DFT results

Compound, Space group, Theory, Nearest neighbours (Cr–S) [Å], Nearest neighbours (Cr–Se) [Å]
trigonal Cr5Se6S2, "P-3m1, no. 164", r2SCAN meta-GGA, 2.38, 2.52